First-principles data

r2SCAN meta-GGA predicts that NbNi$_2$ intermetallic (space group #71) has a calculated bandgap of 0.00 eV.
HSE06 hybrid DFT predicts that Ti$_5$Mo intermetallic (space group #164) (using the V$_5$Mo cell parameters) (remark: doubtful: it relaxed to a cell whose proportions differ from the given one's by over 8%) has a calculated bandgap of 0.00 eV.
r2SCAN+rVV10 gives Cu2Sn3ZnO6 (space group P4mm) a calculated bandgap of 0.00 eV.
HSE12s gives Sr$_2$AgBi intermetallic (space group #225) (remark: doubtful: the gap is so narrow that the bands may be crossed or inverted) a calculated bandgap of 0.05 eV.
DD-PBE0 gives Al$_2$TiO$_5$ (aluminum titanate) (space group #58) (P = 5 GPa) a calculated bandgap of 6.70 eV.
DFT-LDA gives tetragonal SrSnO3 (space group I4/mcm) (at 3 GPa) a calculated bandgap of 2.07 eV. Measurements on SrSnO3 (Pnma) at ambient pressure find a band gap of 4.0 eV (approximate value).
TPSS predicts that ZrTaNb (space group P3m1) (-3.6% biaxial strain in the (0001) plane) has a calculated bandgap of 0.00 eV.
revPBE0 predicts that Sc$_5$AgS$_8$ (scandium silver sulfide) (space group #216) (biaxially strained by +0.5% in the (111) plane) has a calculated bandgap of 3.19 eV.
HSE06 hybrid DFT gives ZrPt$_5$Co$_2$ intermetallic (space group #139) (non-spin-polarized) a calculated bandgap of 0.00 eV.
DFT (PBEsol) predicts that In$_3$Ga$_2$P$_2$As$_3$ (space group #44) (biaxially strained by -3.6% in the (010) plane) (remark: doubtful: the gap is so narrow that the bands may be crossed or inverted) has a calculated bandgap of 0.13 eV.
PBEsol0 gives ZnIn$_2$PbAs$_4$ (zinc indium lead arsenide) (space group #121) a calculated bandgap of 0.40 eV.
DFT (PBEsol) gives InB3As4 (space group Cm) a calculated bandgap of 0.00 eV.